1. monoclinic AlNbO4 [C2/m], (100) surface, 17.5 Å film: PBE electron affinity 4.39 eV
2. Al3Ga2InN6 [P3m1, #156], neutral Ga(Al) center (site 1 of 3), 36-atom cell, from the pure elements: LDA (remark: doubtful: it includes the strain energy of another functional's geometry) formation energy E_f 1.74 eV
3. AsGa3Sb2(1 0 0) surface [I-4m2, #119], 8.5 Å film: SCAN calculated Eg^dir 0.514 eV
4. AlAs3Ga2 [P3m1, #156], neutral V(As) center (next to 1 Al and 3 Ga), 24-atom cell: PBE calculated energy gap between occupied and unoccupied states 0.000 eV
5. Ge2MoSi2Ta(1 0 0) surface [C2/m, #12], 4.1 Å film: PBEsol work function 4.46 eV
6. MoS4Ta [Pmmn, #59], Se(S) center (next to 1 Mo and 2 Ta), 1 in 16: r2SCAN+D3(BJ) DOS within ~0.4 eV of EF 0.377 states/eV per atom
7. Au2Ni3Sn2 [C2/m, #12]: PBE minimum distance between any two atoms 2.581 Å
8. 2H-AsIn(10-10) surface, 7.5 Å film: HSE06 valence band maximum below the vacuum level 5.30 eV; vs measured: AsIn (F-43m): ionisation energy 5.3 eV (photoemission threshold)